Relaxed structures from a DFT study of an ordered alloy with Se on 1 of 16 Ru sites in Ru (P63/mmc); neutral Ru15Se cell of symmetry Pm, in tension along [0001]

They can include metastable forms, forms that only their symmetry keeps from distorting, and reference structures, such as a clean host or a free molecule. Many lattices were held, and may come from another functional.

The crystal with its guest (Ru15Se), relaxed in r2SCAN with the lattice free:
{"group": "Pm", "cell": {"a": 5.416, "b": 8.615, "c": 5.416, "beta": 120.0}, "sites": [["Ru", "1a", 0.1343, 0, 0.2959], ["Ru", "1a", 0.2063, 0, 0.8394], ["Ru", "1a", 0.6623, 0, 0.3673], ["Ru", "1b", 0.1625, 0.5, 0.3251], ["Ru", "1b", 0.1764, 0.5, 0.8382], ["Ru", "1b", 0.6634, 0.5, 0.3392], ["Ru", "1b", 0.6675, 0.5, 0.8342], ["Ru", "2c", 0.3316, 0.2563, 0.6579], ["Ru", "2c", 0.3341, 0.2543, 0.1675], ["Ru", "2c", 0.827, 0.2562, 0.17], ["Ru", "2c", 0.8437, 0.2562, 0.6747], ["Se", "1a", 0.6681, 0, 0.8342]]}

The crystal with its guest (Ru15Se), relaxed in r2SCAN with its tensile strain held at 1% and its other strains free:
{"group": "Pm", "cell": {"a": 5.402, "b": 8.701, "c": 5.402, "beta": 120.0}, "sites": [["Ru", "1a", 0.1317, 0, 0.2936], ["Ru", "1a", 0.2084, 0, 0.8389], ["Ru", "1a", 0.6628, 0, 0.37], ["Ru", "1b", 0.163, 0.5, 0.3257], ["Ru", "1b", 0.1759, 0.5, 0.8383], ["Ru", "1b", 0.6634, 0.5, 0.3386], ["Ru", "1b", 0.6675, 0.5, 0.8342], ["Ru", "2c", 0.3314, 0.2574, 0.6586], ["Ru", "2c", 0.3342, 0.2547, 0.1675], ["Ru", "2c", 0.8279, 0.2573, 0.1703], ["Ru", "2c", 0.843, 0.2573, 0.6737], ["Se", "1a", 0.6679, 0, 0.8342]]}

The crystal with its guest (Ru15Se), relaxed in r2SCAN with its tensile strain held at 2.5% and its other strains free:
{"group": "Pm", "cell": {"a": 5.384, "b": 8.831, "c": 5.385, "beta": 120.0}, "sites": [["Ru", "1a", 0.1281, 0, 0.2905], ["Ru", "1a", 0.2113, 0, 0.8384], ["Ru", "1a", 0.6633, 0, 0.3736], ["Ru", "1b", 0.1637, 0.5, 0.3262], ["Ru", "1b", 0.1755, 0.5, 0.8383], ["Ru", "1b", 0.6634, 0.5, 0.338], ["Ru", "1b", 0.6675, 0.5, 0.8342], ["Ru", "2c", 0.3311, 0.259, 0.6594], ["Ru", "2c", 0.3342, 0.2552, 0.1675], ["Ru", "2c", 0.8291, 0.259, 0.1706], ["Ru", "2c", 0.8423, 0.2589, 0.6726], ["Se", "1a", 0.6676, 0, 0.8342]]}

The crystal with its guest (Ru15Se), relaxed in r2SCAN with its tensile strain held at 5% and its other strains free:
{"group": "Pm", "cell": {"a": 5.36, "b": 9.046, "c": 5.36, "beta": 120.0}, "sites": [["Ru", "1a", 0.3324, 0, 0.1666], ["Ru", "1a", 0.3365, 0, 0.6736], ["Ru", "1a", 0.8254, 0, 0.6637], ["Ru", "1a", 0.8353, 0, 0.1625], ["Ru", "1b", 0.3359, 0.5, 0.7144], ["Ru", "1b", 0.785, 0.5, 0.6227], ["Ru", "1b", 0.8768, 0.5, 0.1632], ["Ru", "2c", 0.1591, 0.2378, 0.8298], ["Ru", "2c", 0.1689, 0.2378, 0.3399], ["Ru", "2c", 0.6658, 0.2441, 0.8333], ["Ru", "2c", 0.6692, 0.2379, 0.3301], ["Se", "1b", 0.3328, 0.5, 0.167]]}

The crystal with its guest (Ru15Se), relaxed in r2SCAN with its tensile strain held at 7.5% and its other strains free:
{"group": "Pm", "cell": {"a": 5.339, "b": 9.261, "c": 5.34, "beta": 120.0}, "sites": [["Ru", "1a", 0.3324, 0, 0.1665], ["Ru", "1a", 0.337, 0, 0.6726], ["Ru", "1a", 0.8262, 0, 0.6651], ["Ru", "1a", 0.8338, 0, 0.1619], ["Ru", "1b", 0.3353, 0.5, 0.7184], ["Ru", "1b", 0.7815, 0.5, 0.6184], ["Ru", "1b", 0.8815, 0.5, 0.1641], ["Ru", "2c", 0.1605, 0.2335, 0.8292], ["Ru", "2c", 0.1669, 0.2336, 0.3384], ["Ru", "2c", 0.6657, 0.2447, 0.8332], ["Ru", "2c", 0.6697, 0.2337, 0.332], ["Se", "1b", 0.3331, 0.5, 0.1673]]}

The crystal with its guest (Ru15Se), relaxed in r2SCAN with its tensile strain held at 8.75% and its other strains free:
{"group": "Pm", "cell": {"a": 5.329, "b": 9.369, "c": 5.329, "beta": 120.0}, "sites": [["Ru", "1a", 0.3324, 0, 0.1666], ["Ru", "1a", 0.3377, 0, 0.6728], ["Ru", "1a", 0.8261, 0, 0.6655], ["Ru", "1a", 0.8334, 0, 0.1613], ["Ru", "1b", 0.3345, 0.5, 0.7197], ["Ru", "1b", 0.7801, 0.5, 0.6162], ["Ru", "1b", 0.8835, 0.5, 0.1649], ["Ru", "2c", 0.1611, 0.2309, 0.8291], ["Ru", "2c", 0.1662, 0.231, 0.3378], ["Ru", "2c", 0.6658, 0.2475, 0.8333], ["Ru", "2c", 0.6698, 0.231, 0.3327], ["Se", "1b", 0.3329, 0.5, 0.1671]]}

The crystal with its guest (Ru15Se), relaxed in r2SCAN with its tensile strain held at 12.5% and its other strains free:
{"group": "Pm", "cell": {"a": 5.289, "b": 9.692, "c": 5.289, "beta": 119.99}, "sites": [["Ru", "1a", 0.1563, 0, 0.8255], ["Ru", "1a", 0.1657, 0, 0.3326], ["Ru", "1a", 0.6679, 0, 0.3421], ["Ru", "1a", 0.6731, 0, 0.8305], ["Ru", "1b", 0.1679, 0.5, 0.7777], ["Ru", "1b", 0.6101, 0.5, 0.3304], ["Ru", "1b", 0.7198, 0.5, 0.888], ["Ru", "2c", 0.3328, 0.2221, 0.1641], ["Ru", "2c", 0.3344, 0.2218, 0.6684], ["Ru", "2c", 0.8301, 0.222, 0.1656], ["Ru", "2c", 0.8325, 0.269, 0.6659], ["Se", "1b", 0.1659, 0.5, 0.3316]]}

The crystal with its guest (Ru15Se), relaxed in r2SCAN with its tensile strain held at 11.25% and its other strains free:
{"group": "Pm", "cell": {"a": 5.302, "b": 9.584, "c": 5.302, "beta": 119.99}, "sites": [["Ru", "1a", 0.1134, 0, 0.2807], ["Ru", "1a", 0.2215, 0, 0.8333], ["Ru", "1a", 0.6684, 0, 0.3884], ["Ru", "1b", 0.1684, 0.5, 0.327], ["Ru", "1b", 0.1744, 0.5, 0.8424], ["Ru", "1b", 0.6593, 0.5, 0.3332], ["Ru", "1b", 0.6674, 0.5, 0.8342], ["Ru", "2c", 0.3309, 0.2754, 0.6644], ["Ru", "2c", 0.3341, 0.2368, 0.1675], ["Ru", "2c", 0.8342, 0.2753, 0.1707], ["Ru", "2c", 0.8371, 0.2752, 0.6675], ["Se", "1a", 0.6681, 0, 0.8342]]}

The crystal with its guest (Ru15Se), relaxed in r2SCAN with its tensile strain held at 10% and its other strains free:
{"group": "Pm", "cell": {"a": 5.317, "b": 9.477, "c": 5.317, "beta": 119.99}, "sites": [["Ru", "1a", 0.1603, 0, 0.3279], ["Ru", "1a", 0.1667, 0, 0.8343], ["Ru", "1a", 0.6666, 0, 0.8407], ["Ru", "1a", 0.6735, 0, 0.3347], ["Ru", "1b", 0.1659, 0.5, 0.28], ["Ru", "1b", 0.6137, 0.5, 0.8348], ["Ru", "1b", 0.7197, 0.5, 0.3862], ["Ru", "2c", 0.3333, 0.228, 0.6638], ["Ru", "2c", 0.3374, 0.2278, 0.1717], ["Ru", "2c", 0.8295, 0.228, 0.6678], ["Ru", "2c", 0.8334, 0.2538, 0.1677], ["Se", "1b", 0.1661, 0.5, 0.833]]}

The crystal with its guest (Ru15Se), relaxed in PBEsol with the lattice free:
{"group": "Pm", "cell": {"a": 5.392, "b": 8.571, "c": 5.392, "beta": 120.0}, "sites": [["Ru", "1a", 0.1408, 0, 0.303], ["Ru", "1a", 0.1989, 0, 0.8387], ["Ru", "1a", 0.663, 0, 0.3608], ["Ru", "1b", 0.1641, 0.5, 0.3273], ["Ru", "1b", 0.1744, 0.5, 0.8377], ["Ru", "1b", 0.6639, 0.5, 0.3375], ["Ru", "1b", 0.6675, 0.5, 0.8342], ["Ru", "2c", 0.3317, 0.2552, 0.66], ["Ru", "2c", 0.3342, 0.2533, 0.1675], ["Ru", "2c", 0.8291, 0.2552, 0.1699], ["Ru", "2c", 0.8416, 0.2552, 0.6726], ["Se", "1a", 0.6678, 0, 0.8342]]}

The crystal with its guest (Ru15Se), relaxed in PBEsol with its tensile strain held at 1% and its other strains free:
{"group": "Pm", "cell": {"a": 5.379, "b": 8.657, "c": 5.379, "beta": 120.0}, "sites": [["Ru", "1a", 0.1368, 0, 0.2992], ["Ru", "1a", 0.2026, 0, 0.8384], ["Ru", "1a", 0.6633, 0, 0.3649], ["Ru", "1b", 0.1643, 0.5, 0.3272], ["Ru", "1b", 0.1745, 0.5, 0.838], ["Ru", "1b", 0.6637, 0.5, 0.3374], ["Ru", "1b", 0.6675, 0.5, 0.8342], ["Ru", "2c", 0.3315, 0.2564, 0.6601], ["Ru", "2c", 0.3342, 0.2537, 0.1675], ["Ru", "2c", 0.8295, 0.2564, 0.1702], ["Ru", "2c", 0.8415, 0.2564, 0.6722], ["Se", "1a", 0.6677, 0, 0.8342]]}

The crystal with its guest (Ru15Se), relaxed in PBEsol with its tensile strain held at 2.5% and its other strains free:
{"group": "P-6", "cell": {"a": 5.361, "c": 8.785}, "sites": [["Ru", "1f", "2/3", "1/3", 0.5], ["Ru", "2h", "1/3", "2/3", 0.2542], ["Ru", "3j", 0.1317, 0.3371, 0], ["Ru", "3k", 0.1638, 0.3372, 0.5], ["Ru", "6l", 0.3304, 0.1706, 0.258], ["Se", "1e", "2/3", "1/3", 0]]}

The crystal with its guest (Ru15Se), relaxed in PBEsol with its tensile strain held at 5% and its other strains free:
{"group": "P-6", "cell": {"a": 5.336, "c": 9.0}, "sites": [["Ru", "1f", "2/3", "1/3", 0.5], ["Ru", "2h", "1/3", "2/3", 0.2548], ["Ru", "3j", 0.1267, 0.3364, 0], ["Ru", "3k", 0.1644, 0.3372, 0.5], ["Ru", "6l", 0.3298, 0.1691, 0.2609], ["Se", "1e", "2/3", "1/3", 0]]}

The crystal with its guest (Ru15Se), relaxed in PBEsol with its tensile strain held at 7.5% and its other strains free:
{"group": "Pm", "cell": {"a": 5.315, "b": 9.214, "c": 5.315, "beta": 120.0}, "sites": [["Ru", "1a", 0.3325, 0, 0.1666], ["Ru", "1a", 0.3366, 0, 0.6721], ["Ru", "1a", 0.827, 0, 0.6653], ["Ru", "1a", 0.8338, 0, 0.1625], ["Ru", "1b", 0.3349, 0.5, 0.7137], ["Ru", "1b", 0.7855, 0.5, 0.6221], ["Ru", "1b", 0.8771, 0.5, 0.1642], ["Ru", "2c", 0.161, 0.2353, 0.8294], ["Ru", "2c", 0.1667, 0.2354, 0.3381], ["Ru", "2c", 0.6658, 0.2453, 0.8333], ["Ru", "2c", 0.6697, 0.2354, 0.3324], ["Se", "1b", 0.3326, 0.5, 0.1668]]}

The crystal with its guest (Ru15Se), relaxed in PBEsol with its tensile strain held at 10% and its other strains free:
{"group": "P-6", "cell": {"a": 5.293, "c": 9.428}, "sites": [["Ru", "1f", "2/3", "1/3", 0.5], ["Ru", "2h", "1/3", "2/3", 0.2496], ["Ru", "3j", 0.1179, 0.3342, 0], ["Ru", "3k", 0.1663, 0.3384, 0.5], ["Ru", "6l", 0.3292, 0.1663, 0.2697], ["Se", "1e", "2/3", "1/3", 0]]}

The crystal with its guest (Ru15Se), relaxed in PBEsol with its tensile strain held at 12.5% and its other strains free:
{"group": "Pm", "cell": {"a": 5.267, "b": 9.642, "c": 5.267, "beta": 120.0}, "sites": [["Ru", "1a", 0.1582, 0, 0.8265], ["Ru", "1a", 0.1658, 0, 0.3325], ["Ru", "1a", 0.6673, 0, 0.3401], ["Ru", "1a", 0.6719, 0, 0.831], ["Ru", "1b", 0.1672, 0.5, 0.7817], ["Ru", "1b", 0.614, 0.5, 0.3311], ["Ru", "1b", 0.7165, 0.5, 0.8843], ["Ru", "2c", 0.3333, 0.2246, 0.1636], ["Ru", "2c", 0.3347, 0.2246, 0.669], ["Ru", "2c", 0.8294, 0.2246, 0.165], ["Ru", "2c", 0.8325, 0.2661, 0.6658], ["Se", "1b", 0.1659, 0.5, 0.3323]]}

The crystal with its guest (Ru15Se), relaxed in PBEsol with its tensile strain held at 8.75% and its other strains free:
{"group": "P-6", "cell": {"a": 5.304, "c": 9.321}, "sites": [["Ru", "1f", "2/3", "1/3", 0.5], ["Ru", "2h", "1/3", "2/3", 0.2524], ["Ru", "3j", 0.1202, 0.3351, 0], ["Ru", "3k", 0.1658, 0.3379, 0.5], ["Ru", "6l", 0.3293, 0.1669, 0.267], ["Se", "1e", "2/3", "1/3", 0]]}

The crystal with its guest (Ru15Se), relaxed in PBEsol with its tensile strain held at 10.85% and its other strains free:
{"group": "Pm", "cell": {"a": 5.285, "b": 9.501, "c": 5.285, "beta": 119.99}, "sites": [["Ru", "1a", 0.1608, 0, 0.3288], ["Ru", "1a", 0.1667, 0, 0.8343], ["Ru", "1a", 0.6671, 0, 0.8402], ["Ru", "1a", 0.6726, 0, 0.3342], ["Ru", "1b", 0.1664, 0.5, 0.2836], ["Ru", "1b", 0.6167, 0.5, 0.8343], ["Ru", "1b", 0.7159, 0.5, 0.383], ["Ru", "2c", 0.3339, 0.2284, 0.6644], ["Ru", "2c", 0.3368, 0.2282, 0.1716], ["Ru", "2c", 0.8297, 0.2284, 0.6672], ["Ru", "2c", 0.8335, 0.2562, 0.1679], ["Se", "1b", 0.1659, 0.5, 0.8328]]}

The crystal with its guest (Ru15Se), relaxed in RPBE with the lattice free:
{"group": "Pm", "cell": {"a": 5.48, "b": 8.715, "c": 5.48, "beta": 120.0}, "sites": [["Ru", "1a", 0.1378, 0, 0.2997], ["Ru", "1a", 0.2022, 0, 0.839], ["Ru", "1a", 0.6627, 0, 0.3638], ["Ru", "1b", 0.1638, 0.5, 0.3262], ["Ru", "1b", 0.1754, 0.5, 0.8384], ["Ru", "1b", 0.6632, 0.5, 0.3379], ["Ru", "1b", 0.6675, 0.5, 0.8342], ["Ru", "2c", 0.331, 0.2562, 0.659], ["Ru", "2c", 0.3342, 0.2536, 0.1675], ["Ru", "2c", 0.8287, 0.2561, 0.1706], ["Ru", "2c", 0.8427, 0.2561, 0.6729], ["Se", "1a", 0.6678, 0, 0.8342]]}

The crystal with its guest (Ru15Se), relaxed in RPBE with its tensile strain held at 1% and its other strains free:
{"group": "Pm", "cell": {"a": 5.466, "b": 8.802, "c": 5.466, "beta": 120.0}, "sites": [["Ru", "1a", 0.1344, 0, 0.2967], ["Ru", "1a", 0.2051, 0, 0.8386], ["Ru", "1a", 0.6631, 0, 0.3672], ["Ru", "1b", 0.1641, 0.5, 0.3265], ["Ru", "1b", 0.1752, 0.5, 0.8385], ["Ru", "1b", 0.6632, 0.5, 0.3375], ["Ru", "1b", 0.6675, 0.5, 0.8342], ["Ru", "2c", 0.3308, 0.2573, 0.6595], ["Ru", "2c", 0.3342, 0.254, 0.1675], ["Ru", "2c", 0.8294, 0.2573, 0.1708], ["Ru", "2c", 0.8422, 0.2573, 0.6723], ["Se", "1a", 0.6677, 0, 0.8342]]}

The crystal with its guest (Ru15Se), relaxed in RPBE with its tensile strain held at 2.5% and its other strains free:
{"group": "P-6", "cell": {"a": 5.448, "c": 8.933}, "sites": [["Ru", "1f", "2/3", "1/3", 0.5], ["Ru", "2h", "1/3", "2/3", 0.2546], ["Ru", "3j", 0.1296, 0.3373, 0], ["Ru", "3k", 0.1638, 0.3378, 0.5], ["Ru", "6l", 0.3298, 0.1706, 0.2589], ["Se", "1e", "2/3", "1/3", 0]]}

The crystal with its guest (Ru15Se), relaxed in RPBE with its tensile strain held at 5% and its other strains free:
{"group": "P-6", "cell": {"a": 5.424, "c": 9.15}, "sites": [["Ru", "1f", "2/3", "1/3", 0.5], ["Ru", "2h", "1/3", "2/3", 0.2555], ["Ru", "3j", 0.1245, 0.3366, 0], ["Ru", "3k", 0.1642, 0.3377, 0.5], ["Ru", "6l", 0.3293, 0.169, 0.262], ["Se", "1e", "2/3", "1/3", 0]]}

The crystal with its guest (Ru15Se), relaxed in RPBE with its tensile strain held at 7.5% and its other strains free:
{"group": "Pm", "cell": {"a": 5.404, "b": 9.368, "c": 5.404, "beta": 120.0}, "sites": [["Ru", "1a", 0.3325, 0, 0.1666], ["Ru", "1a", 0.337, 0, 0.6724], ["Ru", "1a", 0.8267, 0, 0.6654], ["Ru", "1a", 0.8337, 0, 0.1621], ["Ru", "1b", 0.335, 0.5, 0.7157], ["Ru", "1b", 0.7836, 0.5, 0.6203], ["Ru", "1b", 0.8791, 0.5, 0.1642], ["Ru", "2c", 0.1609, 0.234, 0.8289], ["Ru", "2c", 0.1663, 0.234, 0.3382], ["Ru", "2c", 0.6658, 0.2444, 0.8333], ["Ru", "2c", 0.6702, 0.234, 0.3328], ["Se", "1b", 0.3327, 0.5, 0.1668]]}

The crystal with its guest (Ru15Se), relaxed in RPBE with its tensile strain held at 8.75% and its other strains free:
{"group": "Pm", "cell": {"a": 5.394, "b": 9.477, "c": 5.394, "beta": 120.0}, "sites": [["Ru", "1a", 0.3325, 0, 0.1666], ["Ru", "1a", 0.3376, 0, 0.6725], ["Ru", "1a", 0.8266, 0, 0.6659], ["Ru", "1a", 0.8332, 0, 0.1615], ["Ru", "1b", 0.3343, 0.5, 0.717], ["Ru", "1b", 0.7822, 0.5, 0.6182], ["Ru", "1b", 0.8811, 0.5, 0.1649], ["Ru", "2c", 0.1614, 0.2313, 0.8289], ["Ru", "2c", 0.1658, 0.2313, 0.3377], ["Ru", "2c", 0.6658, 0.2471, 0.8333], ["Ru", "2c", 0.6702, 0.2314, 0.3333], ["Se", "1b", 0.3326, 0.5, 0.1668]]}

The crystal with its guest (Ru15Se), relaxed in RPBE with its tensile strain held at 12.5% and its other strains free:
{"group": "Pm", "cell": {"a": 5.355, "b": 9.804, "c": 5.355, "beta": 120.0}, "sites": [["Ru", "1a", 0.1139, 0, 0.282], ["Ru", "1a", 0.2201, 0, 0.8326], ["Ru", "1a", 0.6691, 0, 0.3878], ["Ru", "1b", 0.1693, 0.5, 0.3274], ["Ru", "1b", 0.1741, 0.5, 0.8429], ["Ru", "1b", 0.6588, 0.5, 0.3323], ["Ru", "1b", 0.6675, 0.5, 0.8342], ["Ru", "2c", 0.331, 0.2775, 0.6652], ["Ru", "2c", 0.3341, 0.2327, 0.1675], ["Ru", "2c", 0.8349, 0.2774, 0.1706], ["Ru", "2c", 0.8364, 0.2773, 0.6668], ["Se", "1a", 0.6679, 0, 0.8341]]}

The crystal with its guest (Ru15Se), relaxed in RPBE with its tensile strain held at 11.25% and its other strains free:
{"group": "Pm", "cell": {"a": 5.369, "b": 9.695, "c": 5.369, "beta": 120.0}, "sites": [["Ru", "1a", 0.1153, 0, 0.2825], ["Ru", "1a", 0.2195, 0, 0.8336], ["Ru", "1a", 0.6682, 0, 0.3864], ["Ru", "1b", 0.1685, 0.5, 0.3276], ["Ru", "1b", 0.174, 0.5, 0.8419], ["Ru", "1b", 0.6598, 0.5, 0.3331], ["Ru", "1b", 0.6675, 0.5, 0.8342], ["Ru", "2c", 0.3305, 0.2749, 0.6644], ["Ru", "2c", 0.3341, 0.2376, 0.1675], ["Ru", "2c", 0.8346, 0.2748, 0.1711], ["Ru", "2c", 0.8373, 0.2748, 0.6671], ["Se", "1a", 0.6678, 0, 0.8342]]}

The crystal with its guest (Ru15Se), relaxed in RPBE with its tensile strain held at 10% and its other strains free:
{"group": "Pm", "cell": {"a": 5.382, "b": 9.586, "c": 5.382, "beta": 119.99}, "sites": [["Ru", "1a", 0.1608, 0, 0.3284], ["Ru", "1a", 0.1667, 0, 0.8343], ["Ru", "1a", 0.6667, 0, 0.8403], ["Ru", "1a", 0.673, 0, 0.3346], ["Ru", "1b", 0.1658, 0.5, 0.282], ["Ru", "1b", 0.6159, 0.5, 0.8349], ["Ru", "1b", 0.7175, 0.5, 0.384], ["Ru", "2c", 0.3338, 0.2286, 0.6638], ["Ru", "2c", 0.3374, 0.2284, 0.1721], ["Ru", "2c", 0.8292, 0.2286, 0.6673], ["Ru", "2c", 0.8335, 0.2518, 0.1678], ["Se", "1b", 0.166, 0.5, 0.8329]]}
